{"compound": "dichromium carbide (Cr2C)", "space_group": "P-31m", "method": "r2SCAN meta-GGA", "elastic modulus c11 [GPa]": 326, "elastic modulus c12 [GPa]": 82.8, "elastic modulus c13 [GPa]": 79.6, "elastic modulus c33 [GPa]": 284, "elastic modulus c44 [GPa]": 134, "elastic modulus c15 [GPa]": -13.1}
{"compound": "SiS2", "space_group": "P21/c", "method": "r2SCAN+rVV10", "effective hole mass for density of states calculations [m₀]": 4.3, "effective density of states in the valence band at 300 K [cm^-3]": 2.2e+20, "E(VB) − E(VB−1) [eV]": 0.00}